Simulation summary

a mean-field microkinetic model on r2SCAN+rVV10//rev-vdW-DF2 (worse than guessing on published processes) run on thermal Ir ALD on Ir(111) (Ir(acac)3 + HCHO), doses: 10 Pa for 2 s then 100 Pa for 10 s, with 5 s purges, acac: acetylacetonate (remark: this model missed its lab check; the model has no sink for the precursor's carbon, so any that stays limits growth; no growth of Ir, with solid C favoured; that may be false, as this functional puts deposition too far uphill; not yet steady) finished: net Ir GPC at 200 °C = 0.00 atoms/nm²
a mean-field microkinetic model on optB88-vdW//rev-vdW-DF2 (worse than guessing on published processes) run on thermal ALD of IrSi on Si-terminated IrSi(011) (b < a < c setting) using sequential IrCl3, SiH4 and H2 pulses, doses: 10 Pa for 2 s then 100 Pa for 10 s then 100 Pa for 10 s, with 5 s purges (remark: this model missed its lab check; growth from the precursor alone may be false; some by-products' volatility is assumed; saturation is unsure, as dense layers rebuild the surface; self-limited growth, off the film's composition) finished: net Ir GPC at 100 °C = 3.0 atoms/nm², net Si GPC at 100 °C = 0.00 atoms/nm²